Computed values

Within py-sc-fermi, on r²SCAN's energies with HSE06's band edges, monoclinic Ca2O5W (P2_1/c, #14) (remark: or more) is found to have a log₁₀ N_D (dissolved donors, cm⁻³) of 21.4.